Calculated properties

When ScGaAl2N4 in Cmmm (+0.75% uniaxial strain along [100]) is calculated with DFT-r2SCAN, the softest optical mode frequency at q = 0 (negative if unstable) is 176.3 1/cm.
When MgZnCd2Te4 in Cm ((010)-plane biaxial strain: +1.5%) is calculated with DFT-r2SCAN, the distance from cadmium to the furthest atom in its first coordination sphere is 2.881 angstrom and the out-of-plane strain normal to (010) is -1.232 %.
When YCoGa2 in Cmcm is calculated with DFT-PBEsol (remark: without LO-TO splitting), the ω_max(Γ) is 240 1/cm.
When ScAgSSe in R3m is calculated with vdW-DF-cx, the electron band mass is 0.72 m_0.
When Mo3Ge2Sn in P3m1 is calculated with DFT-PBEsol, the net magnetization is 0.1 μB/atom.
When Zr3TiN4O2 in Cm is calculated with MACE-MPA-0 (machine-learned potential), the formation energy is -2.0 eV atom⁻¹.
We ran DFT-PBEsol on La2ZnGa in Pmm2 (remark: without LO-TO splitting) and found that its ω_max(Γ) is 155 1/cm.
When BaCuSbSe3 in P21/m is calculated with PET-MAD-S 1.6 (machine-learned potential), the G_Hill is 21.05 GPa, the Hill Young's modulus EH is 53.35 GPa, the ν (Hill average) is 0.267, the longitudinal acoustic velocity (polycrystalline average) is 3.436 km/s, the transverse acoustic velocity vT in polycrystalline form is 1.936 km/s and the θD from elastic constants is 212.2 K.
We ran DFT-HSE06 on YIr2B2 in Fddd and found that its theoretical Eg is 0.0 eV.
When Ag2HfI6 in R-3 (in the unit cell of Na2HfI6) is calculated with rVV10 (remark: without LO-TO splitting), the ω_max(Γ) is 131 1/cm.
We ran DFT-HSE06 on BaSrPb2Sb2O in Imm2 and found that its mean Pb NN distance is 2.820 angstrom.
When WMoN in P4/nmm (on the lattice of VMoN) is calculated with DFT-r2SCAN, the mean distance to the closest neighbouring atom is 2.109 angstrom and the mean bond length between the W site and its 5 nearest neighbours is 2.110 angstrom.